Computed values

## distorted cubic TaN(100) without adsorbates, surface Ta atom (bonded to 5 N, and to Cl of the adsorbate; 0.5 Å below the adsorbate-free surface's top heavy atom; one of 4 alike) beside reacted GeCl4 (split into Cl2Ge (on Ta) and 2 × Cl (on Ta)), θ = 0.65 nm⁻²
r2SCAN on r2SCAN+rVV10 geometries results
remark: the thin slab distorts; the surface is metastable, as it has a lower form; other products may be lower
Ta Bader charge (ground state): 2.02 e
Ta Bader charge (core-hole state, incl. hole charge): 1.51 e
CLS_max − CLS_min for Ta 4f7/2 over like atoms (initial state): 0.16 eV

## bare Ta(110), surface Ta atom (bonded to H and 10 Ta, and to C of the adsorbate; 0.1 Å above the adsorbate-free surface's top heavy atom; one of 3 alike) beside reacted MgCp2 (split into C10H8Mg (on Ta) and 2 × H (on Ta)), coverage 0.81 per nm²
r2SCAN on r2SCAN+rVV10 geometries results
remark: other products may be lower
Ta Bader charge (ground state): 0.43 e
Ta Bader charge (core-hole state, incl. hole charge): -0.29 e
CLS_max − CLS_min for Ta 4f7/2 over like atoms (initial state): 0.08 eV

## OH-terminated amorphous Ta2O5 (4.7 OH nm⁻²), surface Ta atom (bonded to 5 O, and to O of the adsorbate; 1.9 Å below the adsorbate-free surface's top heavy atom) beside intact adsorbed MoO2Cl2, θ = 0.79 nm⁻²
r2SCAN on r2SCAN+rVV10 geometries results
remark: one small patch, and a learned potential made the glass; the surface is metastable, as it has a lower form
Ta Bader charge (ground state): 2.94 e
Ta Bader charge (core-hole state, incl. hole charge): 2.83 e

## IrSi (Pnma), Ta migration by the vacancy mechanism, on Ir's site, paired with a vacancy of Ir, axes b < a < c
DFT (r2SCAN) results
net Bader charge of the Ta atom in the transition state: 1.46 e
magnetic moment of Ta at the transition state: 0 μB
V_rel (saddle point): 9.0 Å3
closest Ta-Si contact in the saddle-point configuration: 2.57 Å
closest Ta-Ir contact in the saddle-point configuration: 2.58 Å

## amorphous HfO2 between TaN(001) electrodes with 4.8 more O per nm², Ta atom (bonded to 4 N at 2.10 to 2.28 Å and 1 O at 2.16 Å; 2.3 Å from the defect's centre; in the electrode's outer plane) at an N vacancy (0.3 Å outside the electrode's outer plane) in a stack
DFT (r2SCAN) results
remark: one small model of the interface; the stack has a lower, rebuilt form; includes a wider rearrangement of the stack; atoms move off their sites
Ta Bader charge (ground state): 1.79 e

## an extra Ta atom in amorphous Ni55W45, relaxed from the largest voids, mean over sites
DFT (r2SCAN) results
remark: a learned potential made the glass
Bader charge of Ta at the saddle point of the lowest-barrier hop: 0.98 e
Bader volume of Ta at the saddle point of the lowest-barrier hop: 14.1 Å3
on-site magnetic moment of tantalum at the saddle point of the lowest-activation-energy hop: 0 μB
nearest-neighbor distance of Ta at the saddle point of the lowest-barrier hop: 2.44 Å

## ordered Hf0.5Zr0.5O2 (Pc), missing Hf atom adjacent to a Ta-for-Hf substitution, polar orthorhombic phase, Hf and Zr in alternate (001) planes, charge -1, atom: Ta with 7 O at 1.95 to 2.19 Å, part of the defect
DFT (r2SCAN) results
net Bader charge on Ta in the ground state: 2.93 e

## TaN(001)/a-Al2O3/TaN(001) MIM structure, Ta atom (bonded to 6 N at 2.24 to 2.30 Å and 1 Ta at 2.79 Å; 2.2 Å into the electrode from the electrode's outer plane) in a stack
DFT (r2SCAN) results
remark: one small model of the interface; the stack has a lower, rebuilt form
Ta Bader charge (ground state): 1.58 e

## hafnium carbide (HfC) (Fm-3m), migration of the Ta interstitial
DFT (r2SCAN) results
Q_Bader(Ta), lowest-energy state: 1.30 e
μ(Ta) in the lowest-energy state: 0 μB
relaxation volume in the lowest-energy state: 29.2 Å3
closest Ta-C contact in the lowest-energy structure: 2.01 Å
closest Ta-Hf contact in the lowest-energy structure: 2.48 Å